TS of the ligand exchange RuCl4(g) + SiH(CH3)3(g) → RuHCl3(g) + SiCl(CH3)3(g), along the singlet reaction coordinate | ωB97X-D3(BJ) | incipient Si–Cl bond distance: 2.44 angstrom | Mayer bond index for the forming Si-Cl bond: 0.48
gas-phase oxidative addition Ir(EtCp)(CO) + SiH2Cl2 → Ir(SiH2Cl)(EtCp)Cl(CO) | ωB97X-D3(BJ) | r_Si–Cl (broken bond, product geometry): 2.95 angstrom | Si–Cl Mayer bond order in the product (broken bond): 0.11 | d(Ir–Si) of the new bond in the product: 2.34 angstrom | Mayer bond order of the product's new iridium–silicon bond: 0.84 | d(Ir–Cl) of the new bond in the product: 2.35 angstrom | Mayer bond order of the product's new iridium–chlorine bond: 0.74
SiHCl(OCH$_{3}$)$_{2}$ + CH$_{3}$OH → SiH(OCH$_{3}$)$_{3}$ + HCl TS (protolysis, gas phase), on the S = 0 spin surface | ωB97X-D3(BJ) | length of the breaking Si–Cl bond: 2.51 angstrom | order of the breaking silicon-chlorine bond from Mayer analysis: 0.57 | length of the breaking H–O bond: 1.01 angstrom | order of the breaking hydrogen-oxygen bond from Mayer analysis: 0.77 | incipient Si–O bond distance: 1.81 angstrom | Mayer bond index for the forming Si-O bond: 0.73